Computed values

Crystal	Space group	System	Functional	Remark	Result
orthorhombic Sc₃Ge₄	Cmcm	interstitial F	r2SCAN	-	E_bind (single F interstitial) 3.11 eV; volume change on inserting one F atom 8.9 Å^3; change in total magnetic moment of the cell on adding one F atom 0.00 Bohr magnetons
Tl2CdSiTe4	I-42m	-	r²SCAN+rVV10	-	magnetization M 0.00 Bohr magnetons per atom
(111)-oriented orthorhombic NbRe surface	Cmmm	-	r2SCAN	-	workfunction 4.53 eV
HfTi2Ge	P42/n	-	r2SCAN	-	shear modulus G 68 GPa; elastic modulus 173 GPa
orthorhombic Sc₃As₂	Pnma	face: (0 1 3)	r2SCAN	-	minimum surface energy among terminations of the (013) plane 0.99 J/m^2; (013) work function for the energetically most favorable termination 3.49 eV
BaCaGdBiO6	P-1	(-112) surface	r2SCAN	-	surface energy per unit area 0.98 J/m^2
In2Si2O7	C2/m	-	r2SCAN	-	elongation of the Wulff shape 1.12; flatness of the minimum-surface-energy crystal shape 1.28; surface area fraction of the dominant form on the equilibrium crystal shape 51 %; average surface energy γ_avg of the Wulff particle 1.19 J/m^2; E_form (5 nm NP) -2.393 eV atom⁻¹; Wulff crystal sphericity 0.90
triclinic Lu₂Mo₄O₁₅	P1̄	-	r²SCAN+U	-	magnetization M 0.00 Bohr magnetons per atom
Cu2NiSiO5	C2/m	(110) surface	r²SCAN+U	-	surface energy per unit area 1.02 J/m^2
cubic In₃₂GeP₃₁	P4̄3m	-	r²SCAN+rVV10	-	volume 25.6 Å³/atom
AgIn8(PF6)7F6	P1	-	r2SCAN	-	compression modulus 8 GPa
HfZr5N5	C2/m	interstitial Co	r2SCAN	-	E_bind (single Co interstitial) -1.89 eV; volume change on inserting one Co atom 9.9 Å^3; change in total magnetic moment of the cell on adding one Co atom 0.00 Bohr magnetons
tetragonal UMn₂Si₂	I4/mmm	-	r2SCAN	-	max. atomic moment 3.13 Bohr magnetons; magnetic polarization J 0.00 T; abs((N_↑ − N_↓)/(N_↑ + N_↓)) at EF 0.00 %; energy of the lowest non-ferromagnetic order relative to the ferromagnetic state -90 meV per magnetic atom
body-centered tetragonal lithium nitridoborate	-	-	GW (G0W0 from r²SCAN)	-	computed E_gap 5.59 eV
tetragonal Be₂SnSiAs₄	I4̄	Sn-site vanadium	r²SCAN, against HSE06's band edges	-	acceptor level position above Ev 0.30 eV; ionisation energy of the defect's deepest level with respect to the closer band edge 0.30 eV
orthorhombic Sr₃Rh₂Sn₂	Pbcm	-	r2SCAN	-	shear modulus G 28 GPa; elastic modulus 71 GPa
(010)-oriented monoclinic Cs₁₆PbHg₇I₈Br₂₄ surface	Cm	-	r2SCAN	perhaps lowered by a distortion	surface energy per unit area 0.25 J/m^2
tetragonal Ba₃TiO₅	I4/mcm	-	r2SCAN	-	position of the hole polaron level relative to the valence band edge 1.30 eV; self-trapping energy of the hole polaron 0.52 eV
monoclinic NiFeS₄	P2₁/c	-	r2SCAN	-	shear modulus G 101 GPa; elastic modulus 235 GPa
orthorhombic NiIr₂	Immm	interstitial H	r2SCAN	-	E_bind (single H interstitial) -0.65 eV; volume change on inserting one H atom 2.9 Å^3; change in total magnetic moment of the cell on adding one H atom 0.00 Bohr magnetons
(101)-oriented tetragonal ThSbSe surface	P4/nmm	-	r2SCAN	-	surface energy per unit area 0.66 J/m^2
(100)-oriented tetragonal La₄GeSe₃ surface	I4/mmm	-	PBEsol	-	workfunction 2.78 eV
trigonal InSiTe₃	P3̄1m	-	r²SCAN+rVV10	-	interlayer slip barrier per unit area 1.91 meV/Å^2
orthorhombic BaTe₂O₆	Cmcm	-	r2SCAN	-	volume 14.7 Å³/atom
Cu3Ag	P4/nmm	neutral Cu vacancy, Cu-rich	r2SCAN	-	formation energy E_f 0.78 eV
(210)-oriented orthorhombic GeSi₂Se₆ surface	Ibam	-	r²SCAN+rVV10	-	surface energy per unit area 0.13 J/m^2
NdZn3As3	Ama2	-	HSE06	4f levels left out	computed E_gap 0.53 eV
hexagonal Mg₂IrAl₃	P6₃/mmc	-	r2SCAN	-	shear modulus G 61 GPa; elastic modulus 153 GPa
orthorhombic Ti₃N₂	Immm	-	r2SCAN	-	magnetization M 0.00 Bohr magnetons per atom
monoclinic Mn₂TaSe₆	C2/m	neutral Ta vacancy	r2SCAN	-	M_tot(with vacancy) − M_tot(pristine) -2.08 Bohr magnetons
orthorhombic Sm₂TlTe	Cmcm	-	r²SCAN+rVV10	-	D_calc 8.81 g cm⁻³; DOS at the Fermi level 0.48 per eV per atom
hexagonal LaRh₃Cu₂	P6/mmm	-	r²SCAN+rVV10	-	elongation of the Wulff shape 1.06; flatness of the minimum-surface-energy crystal shape 1; average surface energy γ_avg of the Wulff particle 2.073 J/m^2; E_form (5 nm NP) -0.078 eV atom⁻¹; Wulff crystal sphericity 0.98